compound & symmetry & system & theory & remark & result \\
\hline
HfTiS₄ & No. 12 & free carriers (electrons) & r²SCAN+SOC & The undoped crystal's own electrons and holes change the coefficient by 10 μV/K or more up to 10¹⁹ per cm³ at 600 K and up to 10²⁰ at 900 K, and the second set's often at heavier doping and lower temperature too. Those values, of which some even have their sign reversed, hang on the gap, and on giving electrons and holes the same relaxation time. r2SCAN usually makes a gap too narrow. HSE06 gives these bands a gap of 1.09 eV & Seebeck coefficient S at T = 300 K and doping concentration 1e+18 cm⁻³ -562 μV/K; Seebeck coefficient S at T = 300 K and doping concentration 1e+19 cm⁻³ -368 μV/K; Seebeck coefficient S at T = 300 K and doping concentration 1e+20 cm⁻³ -200 μV/K; Seebeck coefficient S at T = 300 K and doping concentration 1e+21 cm⁻³ -80 μV/K \\
Sr₃Te₂S & No. 164 & hole transport & HSE06+SOC & - & Seebeck coefficient S at T = 300 K and doping concentration 1e+18 cm⁻³ 396 μV/K; Seebeck coefficient S at T = 300 K and doping concentration 1e+19 cm⁻³ 208 μV/K; Seebeck coefficient S at T = 300 K and doping concentration 1e+20 cm⁻³ 75 μV/K; Seebeck coefficient S at T = 300 K and doping concentration 1e+21 cm⁻³ 26 μV/K \\
NaSbP₂S₆ & No. 4 & free carriers (electrons) & r²SCAN+SOC & - & Seebeck coefficient S at T = 300 K and doping concentration 1e+18 cm⁻³ -612 μV/K; Seebeck coefficient S at T = 300 K and doping concentration 1e+19 cm⁻³ -415 μV/K; Seebeck coefficient S at T = 300 K and doping concentration 1e+20 cm⁻³ -223 μV/K; Seebeck coefficient S at T = 300 K and doping concentration 1e+21 cm⁻³ -67 μV/K \\
wolframite-type ScNbO4 & P2/c & electrons & HSE06+SOC & - & Seebeck coefficient S at T = 300 K and doping concentration 1e+18 cm⁻³ -622 μV/K; Seebeck coefficient S at T = 300 K and doping concentration 1e+19 cm⁻³ -426 μV/K; Seebeck coefficient S at T = 300 K and doping concentration 1e+20 cm⁻³ -247 μV/K; Seebeck coefficient S at T = 300 K and doping concentration 1e+21 cm⁻³ -137 μV/K \\
wurtzite InP & No. 186 & free carriers (electrons) & HSE06+SOC & - & Seebeck coefficient S at T = 300 K and doping concentration 1e+18 cm⁻³ -198 μV/K; Seebeck coefficient S at T = 300 K and doping concentration 1e+19 cm⁻³ -66 μV/K \\
Ta₂PdSe₂S₄ & No. 12 & free carriers (electrons) & r²SCAN+SOC & The undoped crystal's own electrons and holes change the coefficient by 10 μV/K or more up to 10²¹ per cm³ at 300 K, up to 10²¹ at 600 K and up to 10²¹ at 900 K, and the second set's often at heavier doping and lower temperature too. Those values hang on the overlap, and on giving electrons and holes the same relaxation time. r2SCAN can close a real gap. HSE06 gives these bands no gap & Seebeck coefficient S at T = 300 K and doping concentration 1e+18 cm⁻³ -20 μV/K; Seebeck coefficient S at T = 300 K and doping concentration 1e+19 cm⁻³ -19 μV/K; Seebeck coefficient S at T = 300 K and doping concentration 1e+20 cm⁻³ -19 μV/K; Seebeck coefficient S at T = 300 K and doping concentration 1e+21 cm⁻³ -4 μV/K \\
Tl₂PbZrSe₄ & No. 15 & free carriers (electrons) & HSE06+SOC & - & Seebeck coefficient S at T = 300 K and doping concentration 1e+18 cm⁻³ -361 μV/K; Seebeck coefficient S at T = 300 K and doping concentration 1e+19 cm⁻³ -175 μV/K; Seebeck coefficient S at T = 300 K and doping concentration 1e+20 cm⁻³ -52 μV/K; Seebeck coefficient S at T = 300 K and doping concentration 1e+21 cm⁻³ -19 μV/K \\
K₂LiAlP₂ & No. 72 & hole transport & HSE06+SOC & - & Seebeck coefficient S at T = 300 K and doping concentration 1e+18 cm⁻³ 614 μV/K; Seebeck coefficient S at T = 300 K and doping concentration 1e+19 cm⁻³ 416 μV/K; Seebeck coefficient S at T = 300 K and doping concentration 1e+20 cm⁻³ 218 μV/K; Seebeck coefficient S at T = 300 K and doping concentration 1e+21 cm⁻³ 52 μV/K \\
SmCuO2 & R-3m & holes & r²SCAN+SOC & - & Seebeck coefficient S at T = 300 K and doping concentration 1e+18 cm⁻³ 736 μV/K; Seebeck coefficient S at T = 300 K and doping concentration 1e+19 cm⁻³ 539 μV/K; Seebeck coefficient S at T = 300 K and doping concentration 1e+20 cm⁻³ 352 μV/K; Seebeck coefficient S at T = 300 K and doping concentration 1e+21 cm⁻³ 199 μV/K \\
Ge4TeSe3 & Pmn21 & electrons & HSE06+SOC & - & Seebeck coefficient S at T = 300 K and doping concentration 1e+18 cm⁻³ -463 μV/K; Seebeck coefficient S at T = 300 K and doping concentration 1e+19 cm⁻³ -270 μV/K; Seebeck coefficient S at T = 300 K and doping concentration 1e+20 cm⁻³ -110 μV/K; Seebeck coefficient S at T = 300 K and doping concentration 1e+21 cm⁻³ -47 μV/K \\
CaGa₂P₂ & No. 194 & free carriers (electrons) & HSE06+SOC & - & Seebeck coefficient S at T = 300 K and doping concentration 1e+18 cm⁻³ -548 μV/K; Seebeck coefficient S at T = 300 K and doping concentration 1e+19 cm⁻³ -351 μV/K; Seebeck coefficient S at T = 300 K and doping concentration 1e+20 cm⁻³ -167 μV/K; Seebeck coefficient S at T = 300 K and doping concentration 1e+21 cm⁻³ -41 μV/K \\
Sr₃Mo₂N₆ & No. 44 & hole transport & r²SCAN+SOC & The undoped crystal's own electrons and holes change the coefficient by 10 μV/K or more up to 10¹⁸ per cm³ at 900 K, and the second set's often at heavier doping and lower temperature too. Those values hang on the gap, and on giving electrons and holes the same relaxation time. r2SCAN usually makes a gap too narrow. HSE06 gives these bands a gap of 2.00 eV & Seebeck coefficient S at T = 300 K and doping concentration 1e+18 cm⁻³ 657 μV/K; Seebeck coefficient S at T = 300 K and doping concentration 1e+19 cm⁻³ 458 μV/K; Seebeck coefficient S at T = 300 K and doping concentration 1e+20 cm⁻³ 261 μV/K; Seebeck coefficient S at T = 300 K and doping concentration 1e+21 cm⁻³ 83 μV/K \\
PbS₂ & No. 205 & free carriers (electrons) & r²SCAN+SOC & The undoped crystal's own electrons and holes change the coefficient by 10 μV/K or more up to 10¹⁸ per cm³ at 600 K and up to 10¹⁹ at 900 K, and the second set's often at heavier doping and lower temperature too. Those values, of which some even have their sign reversed, hang on the gap, and on giving electrons and holes the same relaxation time. r2SCAN usually makes a gap too narrow. HSE06 gives these bands a gap of 1.00 eV & Seebeck coefficient S at T = 300 K and doping concentration 1e+18 cm⁻³ -649 μV/K; Seebeck coefficient S at T = 300 K and doping concentration 1e+19 cm⁻³ -454 μV/K; Seebeck coefficient S at T = 300 K and doping concentration 1e+20 cm⁻³ -271 μV/K; Seebeck coefficient S at T = 300 K and doping concentration 1e+21 cm⁻³ -111 μV/K \\
ZrOsSi & No. 62 & free carriers (electrons) & r²SCAN+SOC & The undoped crystal's own electrons and holes change the coefficient by 10 μV/K or more up to 10²¹ per cm³ at 300 K, up to 10²¹ at 600 K and up to 10²¹ at 900 K, and the second set's often at heavier doping and lower temperature too. Those values, of which some even have their sign reversed, hang on the overlap, and on giving electrons and holes the same relaxation time. HSE06 gives these bands a gap of 0.02 eV & Seebeck coefficient S at T = 300 K and doping concentration 1e+18 cm⁻³ 1 μV/K; Seebeck coefficient S at T = 300 K and doping concentration 1e+19 cm⁻³ 0 μV/K; Seebeck coefficient S at T = 300 K and doping concentration 1e+20 cm⁻³ -16 μV/K; Seebeck coefficient S at T = 300 K and doping concentration 1e+21 cm⁻³ -70 μV/K \\
PbUO₄ & No. 57 & free carriers (electrons) & r²SCAN+SOC & The undoped crystal's own electrons and holes change the coefficient by 10 μV/K or more up to 10¹⁸ per cm³ at 900 K, and the second set's often at heavier doping and lower temperature too. Those values hang on the gap, and on giving electrons and holes the same relaxation time. r2SCAN usually makes a gap too narrow. HSE06 gives these bands a gap of 2.77 eV; The electrons are so heavy that they may hop rather than move in bands, which the calculation assumes & Seebeck coefficient S at T = 300 K and doping concentration 1e+18 cm⁻³ -741 μV/K; Seebeck coefficient S at T = 300 K and doping concentration 1e+19 cm⁻³ -542 μV/K; Seebeck coefficient S at T = 300 K and doping concentration 1e+20 cm⁻³ -345 μV/K; Seebeck coefficient S at T = 300 K and doping concentration 1e+21 cm⁻³ -155 μV/K \\
CsMgI₃ & No. 194 & free carriers (electrons) & HSE06+SOC & - & Seebeck coefficient S at T = 300 K and doping concentration 1e+18 cm⁻³ -448 μV/K; Seebeck coefficient S at T = 300 K and doping concentration 1e+19 cm⁻³ -256 μV/K; Seebeck coefficient S at T = 300 K and doping concentration 1e+20 cm⁻³ -101 μV/K; Seebeck coefficient S at T = 300 K and doping concentration 1e+21 cm⁻³ -26 μV/K \\